| Crystal | Space group | System | Functional | Remark | Result |
|---|---|---|---|---|---|
| KAu4In2 | I4/mcm, no. 140 | Au-197 Mossbauer data | DFT-r2SCAN | - | nuclear quadrupole splitting of Au -2.18 mm/s; electric field gradient Vzz at Au -18.0 ×10²¹ V/m²; EFG asymmetry (Au) 0.96 |
| Nb2V3Mn | P63/mmc, no. 194 | - | r2SCAN+SOC | - | orbital moment μL of Mn for spins parallel to the c axis -0.002 Bohr magnetons; manganese orbital moment m_orb for S ∥ a 0.002 Bohr magnetons |
| CaSbTe2F | P4/nmm, no. 129 | - | r2SCAN+rVV10 | - | electric field gradient Vzz at Sb -3.48 ×10²¹ V/m²; EFG asymmetry (Sb) 0.00 |
| Ag2TcO2F4 | C2/m | - | DFT-r2SCAN | - | technetium site moment 0.57 Bohr magnetons; oxygen site moment -0.06 Bohr magnetons; fluorine site moment 0.05 Bohr magnetons |
| amorphous Fe71B21P8 | - | - | DFT-r2SCAN | a learned potential made the glass | E-modulus 161.850 GPa |
| Mn2AuC | P63/mmc | 197Au Mössbauer spectrum | DFT-r2SCAN | - | nuclear quadrupole splitting of Au -1.71 mm/s; electric field gradient Vzz at Au -16.2 ×10²¹ V/m²; EFG asymmetry (Au) 0.00 |
| Ti3VC4 | Cmmm | - | DFT-r2SCAN | - | vibrational free energy at 600 K 3 meV atom⁻¹ |
| AgCuIrO4 | Imma | - | DFT-r2SCAN | - | modulus of the Ir atomic spin moment with SO coupling 0.23 Bohr magnetons; total spin magnetization with SOC 0.03 μB per formula unit |
| BaBi2Nb2O9 | I4/mmm | electrons | HSE06+SOC | - | maximum PF/τ at 300 K with a Seebeck coefficient of at least 100 μV/K in magnitude 11 ×10¹⁰ W/(m K² s) |
| Hf5CuPb3 | P63/mcm, no. 193 | neutral missing Pb atom, lead chemical potential at its upper limit | DFT-r2SCAN | ends as Cu on Pb's site beside a vacancy of Cu | ΔM_net 0.0 Bohr magnetons |
| monoclinic zirconia | - | interstitial N (N_i) diffusion, triply negative | DFT-r2SCAN | The forms with the most distant displaced atom had only the larger supercell's lighter search, so a lower path is likelier than usual | ΔEm ([0 0 1] direction) 1.18 eV; upper limit of the migration energy within the (1 0 0) plane 1.53 eV; migration barrier ΔEm in all three dimensions (upper limit) 2.67 eV |
| RbSc(SeO3)2 | P63mc, no. 186 | - | DFT-r2SCAN | - | rms displacement of O along c at 298 K 0.169 Å; u_rms,⊥c(O, 298 K) 0.128 Å |